Calculated properties

Q: What does DFT (r2SCAN) give for AlCuLi4Si2 (P-4m2)?
A: The ΔHf is -0.28 eV/atom.

Task: estimate the DFT (r2SCAN) result for tribasic sodium phosphate (Na3PO4) (R3c).
Answer: ΔHf -2.34 eV/atom
In experiments on Na3PO4 (P-421c), the formation enthalpy is -1917.4 kJ/mol (298 K).